Computed values

compound & space group & system & method & remark & V/N [Å³ per atom] \\
\hline
ZrSnS2Se2 & P3m1 & +2.4% biaxial strain in the (0001) plane & PET-MAD-S 1.6+D3(BJ) (machine-learned potential) & - & 25 \\
SnAuYS$_{3}$ & Cmcm, orthorhombic & -0.75% (001) biaxial strain & GGA-PBEsol & - & 23 \\
UNi2In & Fm-3m & +3.6% biaxial strain in the (001) plane & HISS & - & 18 \\
AlGa$_{4}$In$_{2}$P$_{7}$ & R3m, rhombohedral & 1.5 GPa & GGA-PBEsol & - & 21 \\
MoNaRbF$_{6}$ & P312, trigonal & - & GGA-PBEsol & - & 19 \\
AuCo$_{4}$Ta & F$\bar{4}$3m, cubic & - & MACE-MPA-0 (machine-learned potential) & - & 13 \\
cupric hexafluorosilicate (CuSiF$_{6}$) & R$\bar{3}$, rhombohedral & - & r²SCAN & - & 11 \\
Sn$_{2}$Mg$_{3}$S$_{2}$Te$_{3}$ & R3m, rhombohedral & - & HSE06 & - & 25 \\
MgCuLuAs$_{2}$ & P3m1, trigonal & - & GGA-PBEsol & - & 20 \\
PtSi$_{4}$ & Ccce, orthorhombic & 5 GPa & GGA-PBEsol & - & 15 \\
Ti2W5 & Fmmm & - & EAM (force field) & - & 16 \\
Ni3Ag6In2 & C2/m & - & r²SCAN & - & 16 \\
SnZn$_{3}$S$_{4}$ & Pm$\bar{3}$m, cubic & - & r²SCAN & - & 18 \\
Pd$_{2}$LaBaAs$_{2}$ & P$\bar{3}$m1, trigonal & - & MS-PBEl & - & 24 \\
TiZrCa$_{2}$O$_{6}$ & P4/mmm, tetragonal & - & r²SCAN & - & 13 \\
SnGe$_{2}$ & C222$_{1}$, orthorhombic & - & GFN1-xTB (tight binding) & doubtful: it relaxed to a cell whose proportions differ from the given one's by over 8% & 22 \\
AlInB$_{2}$N$_{4}$ & I$\bar{4}$2m, tetragonal & - & LAK & - & 9 \\
AgPdZr & I4mm, tetragonal & - & WC & - & 18 \\
Co3AlCu3 & Imm2 & - & PET-OMat-S (machine-learned potential) & - & 12 \\
In$_{3}$KI$_{4}$ & Cmmm, orthorhombic & - & LDA & - & 38 \\
AlW$_{2}$Nb & P4/mmm, tetragonal & P4/mmm atomic arrangement with 33% mixed pairs & PET-OMat-S (machine-learned potential) & - & 16 \\
TaPd6Al & P4/mmm & +2% uniaxial strain along [001] & PET-OMat-S (machine-learned potential) & - & 15 \\
Ag$_{4}$Nb & I4/m, tetragonal & - & PET-OMat-S (machine-learned potential) & - & 18 \\
Ga$_{2}$In$_{2}$P$_{3}$Sb & Cm, monoclinic & - & r²SCAN & - & 25 \\